Calculated properties

| Formula | Symmetry | Theory | Remark | Result |
|---|---|---|---|---|
| ordered Na$_{1.5}$Li$_{0.5}$O | Pn$\bar{3}$m | GGA-PBEsol | doubtful: the cell and its end members may not have kept one structure | energy of mixing ΔE$_{mix}$ (reference states: Li$_2$O and Na$_2$O, both in space group Fm$\bar{3}$m) 91.40 meV/atom |
| α-LaC$_2$ | - | r2SCAN meta-GGA | - | D(E) averaged from about 0.2 eV below to about 0.2 eV above E$_F$ 0.325 states/eV per atom; mean Fermi speed 7.486 10⁵ m/s; direction-averaged ω$_p$ 5.718 eV; bare in-plane plasma frequency ω$_p$,ab 5.247 eV; free-carrier plasma energy in the c direction 6.560 eV; orientationally averaged ρλ figure of merit 12.74 10⁻¹⁶ Ω m² |